DFT results

When strontium magnesium rhodium oxide (Sr2MgRhO6) (space group I4/m) is calculated with DFT-r2SCAN, the band gap pressure coefficient is 0.9 meV/GPa, the calculated hydrostatic deformation potential of the gap (dE_g/dlnV) is -0.12 eV, the calculated V(∂Eg^dir/∂V) is -0.12 eV, the volume dependence of the magnetic moment, ∂ln m/∂ln V is 0.21 and the bulk modulus (K) is 139 GPa.
When rhodium nickel germanide (Rh2NiGe) (space group Fmmm) is calculated with DFT-r2SCAN, the ε′(633 nm) is -1.0 and the imaginary part of the dielectric constant at a wavelength of 633 nm is 30.
When YIrZn intermetallic (space group P-62m) is calculated with DFT-r2SCAN, the main component Vzz of the EFG tensor at Y is -3.14 ×10²¹ V/m², the asymmetry parameter of the electric field gradient at Y is 0.68, the main component Vzz of the EFG tensor at Zn is -2.11 ×10²¹ V/m², the asymmetry parameter of the electric field gradient at Zn is 0.68, the abs(CQ) for Zn is 6.22 MHz and the highest nuclear quadrupole resonance frequency of zinc is 1.74 MHz.
We ran r2SCAN shifted to the HSE06 gap on Ag2BaSiO4 (space group I222) and found that its refractive index na at 589 nm is 1.99, its n (E ∥ b, λ = 589 nm) is 2.01 and its refractive index at 589 nm for light polarized along c is 1.99.
When YPtCu intermetallic (space group Cmcm) is calculated with DFT-r2SCAN, the average Bader volume of Y is 14.8 Å3, the average Bader volume of Pt is 25.6 Å3 and the average Bader volume of Cu is 15.4 Å3.
When cesium rubidium lanthanum bromide (Cs2RbLaBr6) (space group P21/c) is calculated with r2SCAN+rVV10, the average Bader volume of Cs is 41.0 Å3, the average Bader volume of Rb is 28.4 Å3, the average Bader volume of La is 21.5 Å3 and the average Bader volume of Br is 46.0 Å3.
When rubidium cobalt gold oxide (Rb2CoAuO4) (space group Amm2) is calculated with r2SCAN+U, the electron DOS effective mass is 6.4 m_e, the Nc at 300 K is 4.1e+20 per cm³, the energy of the next same-spin conduction band above the lowest conduction band is 0.11 eV, the hole eff. mass is 19 m_e, the density-of-states mass md* for holes is 24 m_e and the hole effective density of states (Nv) at 300 K is 3e+21 per cm³.
When strontium nickel boride (SrNi12B6) (space group R-3m) is calculated with DFT-r2SCAN (remark: metallic, and in good metals electrons carry most of the heat), the Pugh's ratio B/G is 1.79, the longitudinal elastic wave velocity (vl) is 6.64 km s⁻¹, the transverse sound velocity is 3.76 km s⁻¹, the average sound velocity is 4.18 km s⁻¹, the θD is 575 K and the theoretical minimum κL is 1.7 W/m·K.
We ran r2SCAN+rVV10 shifted to the HSE06 gap on C18H26N4NiO4 (space group P-1) and found that its long-wavelength refractive index is 1.69, its optical dielectric constant is 2.84, its index of refraction at 589 nm is 1.72, its Δn(λ → ∞) is 0.241, its birefringence at a wavelength of 589 nm is 0.276 and its Abbe number Vd is 30.
When Pr4Na5Ge4O16F (space group I-4) is calculated with DFT-r2SCAN (remark: 4f levels left out), the formation energy relative to the convex hull is 3 meV per atom and the volumetric mass density is 4.92 g cm⁻³.
When sodium lead indium chloride (NaPbInCl4) (space group P21/m) is calculated with r2SCAN+rVV10, the distance between the nearest sodium and chlorine atoms is 2.59 angstrom, the distance between the nearest indium and chlorine atoms is 2.80 angstrom and the distance between the nearest lead and chlorine atoms is 2.86 angstrom.
We ran DFT-r2SCAN on SrAuGa (space group P-6m2) and found that its Sr 4d partial density of states at the Fermi level per eV per Sr atom is 0.36, its Au 5d partial density of states at the Fermi level per eV per Au atom is 0.094, its Ga 4s partial density of states at the Fermi level per eV per Ga atom is 0.046 and its Ga 4p partial density of states at the Fermi level per eV per Ga atom is 0.94.
When V5O10B2 (space group P21212) is calculated with DFT-HSE06, the largest sphere-integrated V moment magnitude is 2.17 μ_B.
When ScGa5Al intermetallic (space group P4/mmm) is calculated with DFT-r2SCAN, the ħω_p (intraband, unscreened) is 7.20 eV, the lowest bare plasma energy over all polarisations is 6.81 eV, the lowest plasmon frequency is 14.20 eV, the LSPR quality factor −ε′/ε″ (λ = 633 nm) is 0.89, the total solar absorptance of an opaque surface is 23 % and the visible light transmittance of a 10 nm film is 18 %.
We ran DFT-r2SCAN on calcium zinc phosphide (Ca2ZnP2) (space group P63/mmc) and found that its average QTAIM charge of Ca is 1.43 e, its average QTAIM charge of Zn is 0.43 e and its average QTAIM charge of P is -1.64 e.
When magnesium manganese vanadium oxide (Mg2MnVO6) (space group P1) is calculated with r2SCAN+U, the elastic constant C45 is 2.9 GPa, the elastic constant C46 is 4.0 GPa and the elastic constant C56 is -10.0 GPa.
When AcAgTeSe (space group R-3m) is calculated with r2SCAN+rVV10, the electron effective mass is 0.34 m_e.
When VNi5Al4 intermetallic (space group P4/mmm) is calculated with DFT-r2SCAN, the plasma frequency ωp is 4.78 eV, the Fermi-surface rms average of vF is 4.48 ×10⁵ m/s, the figure of merit ρ0λ is 10.5 ×10⁻¹⁶ Ω m², the lowest plasma frequency ωp is 3.83 eV, the largest principal plasma frequency is 5.19 eV and the figure of merit ρλ along the optimal transport axis is 8.94 ×10⁻¹⁶ Ω m².
When CaIn5Al (space group P4/mmm) is calculated with DFT-r2SCAN, the bulk modulus B is 45 GPa.
We ran DFT-r2SCAN on barium silver tin germanide (BaAg2SnGe) (space group I4mm) and found that its Ba 5d partial density of states at the Fermi level per eV per Ba atom is 0.37, its Ag 4d partial density of states at the Fermi level per eV per Ag atom is 0.070, its Sn 5s partial density of states at the Fermi level per eV per Sn atom is 0.038, its Sn 5p partial density of states at the Fermi level per eV per Sn atom is 0.57, its Ge 4s partial density of states at the Fermi level per eV per Ge atom is 0.042 and its Ge 4p partial density of states at the Fermi level per eV per Ge atom is 0.44.
When ruthenium indium germanide (Ru2InGe) (space group P4/mmm) is calculated with DFT-r2SCAN, the modulus of rigidity (G) is 71.8 GPa, the tensile modulus is 192 GPa, the lateral contraction ratio ν is 0.34, the volumetric mass density is 10.8 g cm⁻³, the bulk modulus (K) is 199 GPa and the A^U is 0.49.
We ran DFT-r2SCAN on Ba2Ni4Ga3Si (space group P-4m2) and found that its ħω_p (intraband, unscreened) is 4.22 eV, its lowest bare plasma energy over all polarisations is 2.70 eV, its lowest plasmon frequency is 11.57 eV, its LSPR quality factor −ε′/ε″ (λ = 633 nm) is 0.56, its total solar absorptance of an opaque surface is 40 % and its visible light transmittance of a 10 nm film is 37 %.
We ran r2SCAN+rVV10 on TbSmO2Br2 (space group P4mm) (remark: 4f levels left out) and found that its calculated VBM–CBM gap is 4.81 eV.
We ran DFT-r2SCAN on ThRuSi3 (space group I4mm) and found that its ε′(633 nm) is 5.4 and its imaginary part of the dielectric constant at a wavelength of 633 nm is 25.